DFT results

Calculations on Pt2TiSe4Te2 in C2/m with PET-OMat-S (machine-learned potential) (remark: doubtful: it relaxed to a cell whose proportions differ from the given one's by over 8%) yield a volume of 28.8 Å³/atom.
With PBE, we obtain for SiSn in P3m1 a volume of 27.9 Å³/atom.